Simulation summary

Q: What does r2SCAN+rVV10 give for a nanosheet of IrO$_{2}$ (two layers, parallel, O over a deeper O)?
A: The DOS near E$_{F}$ (about ±0.2 eV) is 0.839 states/eV per atom.

Q: What does PBE+D3(BJ) give for a sheet of PtSSe (two layers, parallel, Se over S) (remark: doubtful)?
A: The E$_{vac}$ − E$_{VBM}$ is 6.24 eV.

Q: What does WC give for Al2PAs (R3m)?
A: The electron effective mass m* is 0.31 m_0.

Task: estimate the MACE-MPA-0 (machine-learned potential) result for MnCdPI (P3m1, #156).
Answer: cell volume per atom 24.4 Å3/atom

Task: estimate the PBEsol result for HfTiB$_{2}$ (Pmc2$_{1}$, #26).
Answer: cell parameter a 3.120 angstrom, cell length b 4.732 angstrom, c lattice constant 6.278 angstrom, density 8.886 g/cm³, mean nearest-neighbour (NN) spacing 2.116 angstrom and average bond length from B to its 2 closest atoms 1.835 angstrom

Q: What does MACE-MPA-0 (machine-learned potential) give for PdNiSi$_{2}$ (Pmn2$_{1}$, #31)?
A: The bulk modulus is 159 GPa.

Task: estimate the PET-MAD-S 1.6+D3(BJ) (machine-learned potential) result for cubic MgRbF$_{3}$.
Answer: formation enthalpy -3.61 eV per atom

Task: estimate the PBE+D3(BJ) result for HfZrSn$_{2}$S$_{6}$Se$_{2}$ (P3m1, #156) (1 + 1 superlattice).
Answer: cell volume per atom 23.0 Å3/atom